First-principles data

rev-vdW-DF2//r²SCAN+rVV10 gives the reaction [C2H3O2]* + Mo(PhEt)2 → [C2H3O2]Mo(PhEt)* + PhEt (Mo(PhEt)2 = bis(ethylbenzene)molybdenum) at a full inhibitor layer of acetic acid (bound by AcOH → C2H3O2* + ½ H2; 5.6 per nm²) on pristine (100) surface of TiN (1.78 nm² periodic slab model) (remark: not checked against measurements) a reaction energy from the separated reactants to the adsorbed products of 1.80 eV and a ΔE, separated reactants → separated products of 2.20 eV.

r²SCAN (VASP) gives Sb on Si's site at the coherent twin boundary on (111) in Si [Fd-3m] (charge 0, with its carrier, as in a heavily doped crystal) a ΔV_rel at a site remote from the fault plane of 9.6 Å³.

LC-ωPBE-D3(BJ)/SMD//B3LYP-D4 predicts that the aqueous silicon oxynitride etch step in which water breaks the Si-O bond of the model cluster SiF3-OSi(NH2)3 with the help of H3PO4 (extra explicit waters: 3, etchant: 1 M, mechanism: associative, path: alternative to the lowest found) (remark: this method missed its lab check; rough, as a constrained structure stands in for a saddle) has a Gibbs free energy barrier at 25 °C (largest rise from the reactants or any preceding minimum) of 40.7 kJ mol⁻¹.

r²SCAN+rVV10 gives the reaction Ru(tmm)(CO)3 → Ru(tmm)(CO)2* + CO (Ru(tmm)(CO)3 = tricarbonyl(trimethylenemethane)ruthenium) at a full inhibitor layer of CF3COOH (bound by CF3COOH + OH* → C2O2F3* + H2O; 3.4 per nm²) on amorphous SiO2 with 4.1 OH per nm² (1.45 nm² cell) (remark: not checked against measurements; one patch of a glass that a learned potential made; the separated products may be too high; the slab has a lower form) a ΔE, separated reactants → separated products of 1.63 eV.

RPBE//rev-vdW-DF2 predicts that HCl* → Cl* + H* on O-precovered Mo(110) (10.7 O/nm²) (periodic surface cell of 1.12 square nanometres) (remark: the layer has a lower arrangement that the search missed; any barrier to entering the layer is left out; the saddle is mainly another motion than the bond's breaking) has a transition-state energy referenced to the vapor-phase reactant of 0.37 eV.

rev-vdW-DF2 predicts that the reaction CH2C(C)NC* → CH2CC* + CN* on Co/Si-terminated CoSi(100) has a dTS(N-C), breaking bond of 2.27 Å, a transition-state imaginary-mode wavenumber with immobile slab atoms, sign dropped of 230 cm-1, a Q_ads^TS (Bader, net) of -1.93 e and a zero-point energy correction to the forward activation energy of -0.10 eV.

r²SCAN on HSE06 geometries gives tungsten at an interstitial site in monoclinic hafnium dioxide [P2_1/c] (charge +1, spin 1/2, about C1 symmetry, nucleus: O with 4 Hf at 2.13 to 2.35 Å, 2.85 Å from the atom with the most spin) a quadrupolar coupling constant χ of oxygen-17 of 0.61 MHz and a spin-up minus spin-down electron count in the atom's Voronoi cell of 0.058 electrons.

DFT-r2SCAN gives tetragonal (P42/nmc) Hf0.5Zr0.5O2 (clamped to the polar phase's (001) plane at 0% biaxial strain, in its own lowest orientation, one quasi-random Hf16Zr16O64 cell) (remark: the same calculation in r2SCAN+rVV10 missed its lab check) a total energy relative to the ferroelectric orthorhombic (Pca2_1) film of 60.0 meV per formula unit.

DFT-PBEsol gives polar orthorhombic (Pca21) Hf0.5Zr0.5O2 with Be on 3.12% of the cation sites and compensating vacancies on 1.56% of the O sites (coherently strained (001) film, -2% biaxial, disorder represented by one Zr16Hf15BeO63 quasirandom cell, single ferroelectric domain, 1-axis long, 3-axis parallel to the fluorite-referenced polarization) (remark: not checked against measurements) an elastic constant C11 of 405 GPa, an elastic constant C22 of 368 GPa, an elastic constant C33 of 383 GPa, an elastic constant C23 of 132 GPa, an elastic constant C13 of 123 GPa and an elastic constant C12 of 175 GPa.

CCSD(T)//ωB97X-D3(BJ) gives the reaction AlH(NH3)(g) + e⁻ → Al(NH3)⁻(g, weakly bound fragment complex) + H(g) (remark: not checked against measurements) a reaction threshold energy from thermochemistry at 0 K of 2.95 eV.

LAK on r²SCAN geometries gives an O atom (bonded to 1 In and 2 Ga; 2.42 Å from the defect) at an O vacancy (charge +2; the missing O was bonded to 2 In and 1 Zn; nearest metals Zn at 2.1 Å, In at 2.2 Å, In at 2.4 Å, Ga at 3.1 Å and Ga at 3.4 Å) in amorphous form of InGaZnO4 (remark: such values missed their lab check; a learned potential made the glass) a ¹⁷O C_Q of 4.69 MHz.

rev-vdW-DF2//r²SCAN+rVV10 gives GeH4/β-Si3N4(0001) with 6.0 NH2 and 6.0 NH per nm² (intact molecule, surface coverage 0.67 nm^-2) (remark: not checked against measurements) an adsorption energy E_ads (negative = exothermic) of -0.18 eV.

RPBE//rev-vdW-DF2 gives the dissociation of BH2OC(CF3)(CHC(CF3)(O))* into hfac* and BH2* on the Ir(211) surface (hfac: hexafluoroacetylacetonate) (remark: a lower path, on which other bonds change too, may exist; the barrier may be far too high, as the path may not begin at the reactant's lowest pose; further bonds break past the saddle) a transition-state energy referenced to the vapor-phase reactant of -0.36 eV.

rev-vdW-DF2//r²SCAN+rVV10 gives the reaction SiH3CH3(g) → SiH2CH3* + H* (dissociative adsorption; SiH2CH3 goes to the Ge atom and H to the Si atom) at neighbouring atoms of two dimers in one row (bare Si and bare Ge) on adsorbate-free Si(001)-(2×1) (2.36 nm² simulation cell) (remark: r2SCAN+rVV10 missed its lab check on barriers; a state with two lone dangling bonds may have a lower, spin-polarized form) an Ea (relative to the adsorbed state) of 0.55 eV, a saddle-point energy relative to the separated reactants of 0.05 eV and a reverse activation barrier Ea(rev) of 1.52 eV.

ωB97M-V//ωB97X-D3(BJ) predicts that the gas-phase dissociation SnMe3(CH2Ph)⁺ → SnMe2(CH2Ph)⁺ + CH3 (remark: not checked against measurements) has a fragmentation energy at 0 K of 1.53 eV.

DFT-r2SCAN gives interstitial H in amorphous In-Ga-Zn oxide (In:Ga:Zn = 4:2:3) (mean over O sites bonded to 1 Ga + 3 Zn) (remark: a learned potential made the glass; not checked against measurements) an E − ⟨E⟩ over O sites at q = +1 of 0.13 eV.

PBEsol on HSE06 geometries predicts that silicon incorporated on the aluminum sublattice in α-aluminium oxide [R-3c] (charge 0, spin 1/2, about C3 symmetry, nucleus: O with 1 Si at 1.73 Å and 3 Al at 1.88 to 2.10 Å, 1.73 Å from the atom with the most spin, mean of 3 alike) (remark: this charge is never the stable one) has a ¹⁷O isotropic hyperfine coupling constant of -104 MHz, an A_dip(¹⁷O) (A∥ = A_iso + 2A_dip) of -6.92 MHz and a spin-up minus spin-down electron count in the atom's Voronoi cell of 0.050 electrons.

transition-state theory on optB88-vdW//r²SCAN+rVV10 predicts that the reaction O-[C3H9Si]* + Zr(NMe2)4 → O-Zr(NMe2)3* + [C3H9Si]NMe2 (Zr(NMe2)4 = tetrakis(dimethylamido)zirconium) at a full inhibitor layer of (dimethylamino)trimethylsilane (bound by SiMe3(NMe2) + H* → SiC3H9* + C2H7N; 3.0 per nm²), less one molecule per cell, on hydroxylated monoclinic ZrO2 (-111) surface with a bridging OH density of 4.5 nm⁻² (lateral cell area 1.33 nm², under 10 Pa of gas) (remark: not checked against measurements; from a constrained structure, not a true saddle; the top may be a constrained point on the way into the layer; with estimated vibrations) has a log10 of the net turnover frequency in s⁻¹ at 150 °C, neglecting competing reactions of -10.1, a log10 of the net turnover frequency in s⁻¹ at 250 °C, neglecting competing reactions of -9.3 and a log10 of the net turnover frequency in s⁻¹ at 350 °C, neglecting competing reactions of -8.8.

RPBE//rev-vdW-DF2 predicts that the reaction CH3CH* → CH3C* + H* on Si-terminated tetragonal WSi2(112) (remark: not checked against measurements; the surface itself rearranges) has an energy change of the surface reaction, each species adsorbed on its own of -0.31 eV.

PBEsol on r²SCAN+rVV10 geometries gives a substrate-free (100) film of beta-Ga2O3 (C2/m) made up of 6 cationic layers (indexed on a 12.2 × 3.0 × 5.8 Å cell, 2×1 cell, with 1 × (O replaced by 2 F) on each face per 35 Å² cell) (remark: not checked against measurements) a surface formation energy (mean of both faces, relative to the crystal and free HF and H2O at 0 K) of 0.43 J/m^2, an energy relative to the bulk β (C2/m) phase and free HF and H2O at 0 K of 79.1 meV per cation, a formation energy of the F-substituted slab from the clean slab and HF with loss of H2O, per O replaced by 2 F (negative if favourable) of -0.352 eV and an abs. face-to-face vacuum-level offset of 0.00 eV.

r²SCAN+rVV10 gives one Au atom on free-standing monolayer 1H-MoS2 with O substituting both S atoms of one column (relaxed adsorbed position, 81 atoms per periodic cell of the sheet) a highest occupied eigenvalue aligned to the electrostatic vacuum potential on the atom's side of -5.32 eV and a lowest unoccupied molecular orbital (LUMO) energy with respect to the vacuum on the atom's side of the sheet of -4.73 eV.

ωB97M-V//ωB97X-D3(BJ) gives the gas-phase dissociation ZrCl3(OtBu)⁺ → ZrCl2(OtBu)⁺ + Cl (remark: not checked against measurements) a fragmentation energy at 0 K of 2.03 eV.

HSE06 on r²SCAN geometries gives an O atom (neighbours In at 2.07 Å (which has 4 O), In at 2.13 Å (4 O), In at 2.40 Å (6 O); 2.1 Å from the defect) at an O vacancy (charge +1; the missing O was bonded to 4 In; nearest metals In at 1.9 Å, In at 2.1 Å, In at 2.3 Å, In at 2.8 Å and Zn at 3.8 Å) in amorphous indium gallium zinc oxide with an atomic ratio of In:Ga:Zn = 3:1:1 (remark: not checked against measurements; a learned potential made the glass; the structure isn't a minimum in HSE06; this form is never the stable one in HSE06) an isotropic ¹⁷O hyperfine constant a_iso of -53.4 MHz, a principal value of A(¹⁷O) with the smallest magnitude of -39.3 MHz, an intermediate-magnitude principal value of the ¹⁷O hyperfine tensor of -39.5 MHz and a largest-magnitude ¹⁷O A-tensor principal component of -81.3 MHz.

r²SCAN on r²SCAN+rVV10 geometries gives an isolated slab with 6 metal-atom layers built from bulk ferroelectric Pca21 HfO2 in the (001) orientation (polar axis c, 1×2 cell, with 2 × (OH⁻ added on the positive face and H⁺ added on the negative face), doped with 1 Al for Hf and 1 F for O per 52 Å² cell, dopants in the outermost cation layer at the polarization's negative face) (remark: not checked against measurements) a solution energy (taking up corundum and HF and giving off monoclinic HfO2 and H2O) of -1.628 eV per Al.

rev-vdW-DF2//r²SCAN+rVV10 predicts that the reaction Ca* + SiCl4(g) → [1 Si in Ca's place, with 2 Cl adsorbed]* + CaCl2(g) at a top Ca atom (originally bonded to 5 O) on bare CaO(100) (1.37 nm² cell) (remark: not checked against measurements) has an energy change of the conversion reaction of -2.37 eV.

ωB97M-V/C-PCM//B3LYP-D4 gives solution-phase Si–Br scission by HF (halogen-etched silicon model cluster Si(SiH3)3–Br, water as solvent) (3 additional explicit H₂O, etchant at 1 mol L⁻¹, associative reaction path) (remark: this method missed its lab check; the change with temperature is unreliable; rough, as its top isn't a saddle) a log10 of the reaction rate per bond in 1/s from the Eyring equation at 80 °C with 1 M etchant of 5.4.

LAK on r²SCAN geometries predicts that an O atom (neighbours Zn at 1.96 Å (which has 4 O), Zn at 1.98 Å (4 O), Zn at 2.15 Å (4 O), In at 2.22 Å (6 O); H at 2.28 Å; 2.28 Å from the defect) at interstitial H (charge 0; as H on metal; nearest metals Zn at 1.7 Å, In at 2.0 Å, Zn at 2.8 Å, Zn at 2.9 Å and Zn at 3.0 Å) in amorphous indium gallium zinc oxide with an atomic ratio of In:Ga:Zn = 2:1:3 (remark: a learned potential made the glass; the structure isn't a minimum in HSE06; this form is never the stable one in HSE06) has an isotropic ¹⁷O hyperfine constant a_iso of -39.0 MHz, a principal value of A(¹⁷O) with the smallest magnitude of -13.7 MHz, an intermediate-magnitude principal value of the ¹⁷O hyperfine tensor of -14.0 MHz and a largest-magnitude ¹⁷O A-tensor principal component of -89.5 MHz.

scalar-relativistic LDA gives a neutral Hf atom interacting with a second neutral Hf atom in vacuum (lowest-lying state found, central collision (b = 0), energy in the centre-of-mass frame) (remark: not checked against measurements; lacks spin-orbit coupling, which matters here) a minimum approach distance at an energy of 1 eV of 1.818 Å, a minimum approach distance at an energy of 3 eV of 1.749 Å, a minimum approach distance at an energy of 10 eV of 1.607 Å, a minimum approach distance at an energy of 30 eV of 1.424 Å and a minimum approach distance at an energy of 100 eV of 1.183 Å.

optB88-vdW//rev-vdW-DF2 predicts that CH3NCH on the mixed aluminum/nickel-terminated NiAl (110) surface (remark: the same calculation in rev-vdW-DF2 missed its lab check) has a formation energy (gas-phase references: CH4, NH3, H2) of 2.11 eV.

DFT-r2SCAN predicts that an In atom (bonded to 7 O; to 6 O without the defect; 2.64 Å from the defect) at interstitial H (charge -1; as a hydroxyl; nearest metals Ga at 2.4 Å, In at 2.5 Å, In at 2.6 Å, Zn at 2.7 Å and In at 3.0 Å) in amorphous indium gallium zinc oxide with an atomic ratio of In:Ga:Zn = 2:1:1 (remark: not checked against measurements; a learned potential made the glass; it may ionize in a larger cell; metals trap two of the electrons, and in HSE06 such forms are almost never as stable as charge +1; without the cell's charged background, about 0.2 eV higher per unit of positive charge; with the core hole its sign may differ) has an initial-state In 1s core-level binding energy shift relative to the In average in the defect-free film of -0.11 eV and a defect-induced initial-state shift in the In 1s binding energy of the same atom of -0.17 eV.

RPBE ΔSCF on r²SCAN+rVV10 geometries predicts that a P atom (bonded to 3 Ru of the surface) of reacted PCl3 (split into P (on Ru) and 3 × Cl (on Ru)) on pristine ruthenium (0001) substrate (θ = 0.99 nm⁻²) (remark: its lab check passed, but had no case like this; other products may be lower) has a P 2p3/2 core-level binding energy relative to EF (calibrated against one experimental peak) of 128.26 eV.

HISS predicts that one Cl atom replacing one O atom in a-In2O3 (replacing O that was bonded to In at 2.09, 2.14, 2.21 and 2.27 Å, Fermi energy at the conduction band edge, with respect to ½Cl2 and ½O2) (remark: a learned potential made the glass; not checked against measurements; one site in one model; includes a lasting rearrangement of the glass) has a formation energy in charge state -1 of 3.83 eV.